Calculated properties

Task: estimate the HSE06-D3//r²SCAN+rVV10 result for acetic acid adsorbed on bare α-Al2O3(1-102) (coverage 0.82 per nm², reacted: split into C2H3O2 (on Al) and H (on O), 1 O-H bond opened) (remark: other products may be lower).
Answer: E_ads for reactive adsorption from the gas phase (negative if exothermic) -3.02 eV

Q: What does r²SCAN+rVV10 give for NF₃ on the clean wurtzite ZnO(101̄0) surface (coverage 0.75 per nm², reacted: split into NF (on O) and 2 × F (on Zn), 2 F-N bonds opened) (remark: not checked against measurements; other products may be lower)?
A: The E_ads for reactive adsorption from the gas phase (negative if exothermic) is -2.95 eV.